1. Sr2Ge(001)/CaTiO3(010) heterojunction: r2SCAN+rVV10 with HSE06 band edges valence band offset ΔEv (positive if lower in CaTiO3) 3.59 eV, conduction band offset ΔEc (positive if lower in CaTiO3) 0.443 eV
2. GeSb2Te4(0001)/trigonal La2O3(01-11) heterojunction: r2SCAN+rVV10 with HSE06 band edges valence band offset ΔEv (positive if lower in La2O3) 1.56 eV, conduction band offset ΔEc (positive if lower in La2O3) -3.49 eV
3. GeSb2Te4(0001)/Mg4Nb2O9(0001): r2SCAN+rVV10 separation work 0.373 J/m², d_min (film–substrate) 3.05 Å, interface dipole potential -0.121 eV
4. Fm-3m ThN(100) on Fm-3m CaO(100): r2SCAN+rVV10 with HSE06 band edges (remark: this method failed a lab check: a barrier's change between two metals on one substrate) electron injection barrier 1.03 eV, hole injection barrier 4.28 eV
5. Pt(111)/CaO2(001): r2SCAN+rVV10 d_min (film–substrate) 2.78 Å, interface dipole potential 1.01 eV
6. LiSr2ReN4 (space group P2_1/m, monoclinic): r2SCAN+rVV10 atomic volume 14.7 Å³/atom
7. I4/mmm BaO2(001) on Pnma NdRhO3(100): r2SCAN+rVV10 separation work 1.07 J/m², d_min (film–substrate) 2.07 Å, interface dipole potential -0.919 eV
8. Ir3Ge7(100)/Cu2CdGeTe4(001) interface: r2SCAN+rVV10 with HSE06 band edges (remark: this method failed a lab check: a barrier's change between two metals on one substrate) electron injection barrier 0.167 eV, hole injection barrier 0.358 eV
9. Rh(111) on ZnO(10−10) (wurtzite structure): r2SCAN+rVV10 interface distance d_int 2.09 Å
10. calcium orthostannate (Ca2SnO4) (space group Pbam, orthorhombic): HSE06 theoretical E_gap 4.50 eV [experiment: band gap = 5.05 eV]
11. Ta4AlC3(0001)/AlF3(0001): r2SCAN+rVV10 (remark: this method failed a lab check: work of separation) separation work 1.76 J/m²
12. OsAs2(001)/CuInS2(101): r2SCAN+rVV10 separation work 1.47 J/m², d_min (film–substrate) 2.24 Å, interface dipole potential -0.424 eV
13. MgMoN2(10-12)/GaAs(110) heterojunction: r2SCAN+rVV10 with HSE06 band edges valence band offset ΔEv (positive if lower in GaAs) 0.665 eV, conduction band offset ΔEc (positive if lower in GaAs) 0.639 eV
14. Ni3Se2(10-11)/Ru(10-10): r2SCAN+rVV10 separation work 2.91 J/m², d_min (film–substrate) 2.33 Å, work function of Ni3Se2 minus that of Ru -0.210 eV
15. bilayer with Mo0.75W0.25Se2 on top of PtSeS: r2SCAN+rVV10 interlayer adhesion energy 16.2 meV/Å², vertical distance between the layers 3.40 Å, interface dipole energy -0.142 eV
16. Sc4Pb2O (space group I4/mmm, tetragonal): PBEsol mass per unit volume 7.18 g/cm3, energy relative to competing phases 46 meV atom⁻¹, electronic density of states at the Fermi level N(EF) 1.11 per eV per atom
17. C2/m TaAs2(100) on I-42d ZnGeP2(110): r2SCAN+rVV10 (remark: this method failed a lab check: work of separation) separation work 1.44 J/m²
18. CdS/CdSe, strained to CdS0.5Se0.5 (110): HSE06 + SOC conduction band offset ΔEc (positive if lower in CdS) -0.00805 eV, valence band offset ΔEv (positive if lower in CdSe) -0.575 eV, theoretical Eg(CdS) 1.94 eV, theoretical Eg(CdSe) 1.35 eV
19. MoB2(10-14)/TiSi2(001) [Cmcm], lattice match 2: r2SCAN+rVV10 separation work 2.91 J/m², d_min (film–substrate) 2.05 Å, work function of MoB2 minus that of TiSi2 0.218 eV
20. GaSb(110)/CaF2(110): r2SCAN+rVV10 separation work 0.319 J/m², d_min (film–substrate) 1.89 Å, interface dipole potential 1.51 eV
21. In(101) on ZrSiO4(100) (zircon structure): r2SCAN+rVV10 with HSE06 band edges electron injection barrier 1.67 eV
22. Cu(110)/NbO2(100): r2SCAN+rVV10 (remark: this method failed a lab check: work of separation) separation work 1.12 J/m²
23. CaNb2O6(010)/SiC(110) [F-43m]: r2SCAN+rVV10 separation work 2.19 J/m², d_min (film–substrate) 1.67 Å, interface dipole potential -0.667 eV
24. Pnma Ni2Si(100) on P21/c BaO2H2(001): r2SCAN+rVV10 with HSE06 band edges (remark: this method failed a lab check: a barrier's change between two metals on one substrate) electron injection barrier 2.13 eV, hole injection barrier 4.34 eV
25. AlB2-type YSi2(10-11)/hexagonal MoS2(0001): r2SCAN+rVV10 d_min (film–substrate) 2.76 Å, interface dipole potential -0.437 eV
26. FeS2(100)/MgS(100): r2SCAN+rVV10 separation work 1.01 J/m², d_min (film–substrate) 2.50 Å, interface dipole potential 0.656 eV
27. PbS(100)/AgBr(100): r2SCAN+rVV10 separation work 0.743 J/m², d_min (film–substrate) 2.64 Å, interface dipole potential -1.09 eV
28. TlBr(110)/Si(100) heterojunction, lattice match 4: r2SCAN+rVV10 with HSE06 band edges valence band offset ΔEv (positive if lower in Si) -1.44 eV, conduction band offset ΔEc (positive if lower in Si) -0.706 eV
29. Zr(0001)/NdB6(111): r2SCAN+rVV10 separation work 3.09 J/m², d_min (film–substrate) 2.33 Å, work function of Zr minus that of NdB6 0.282 eV
30. 1L-ZrSe2 supported on Bi(0001): r2SCAN+rVV10 unrelaxed work of separation W_sep 0.329 J/m², vertical distance between the monolayer and the surface 3.12 Å, contact work function 4.22 eV, vacuum level shift on adding the 2D layer 0.876 eV
31. Cu(110)/MgMoO4(010): r2SCAN+rVV10 d_min (film–substrate) 2.08 Å, interface dipole potential 0.737 eV
32. bilayer with WTeS on top of PtSeS: r2SCAN+rVV10 interlayer adhesion energy 16.2 meV/Å², vertical distance between the layers 3.31 Å, interface dipole energy -0.0331 eV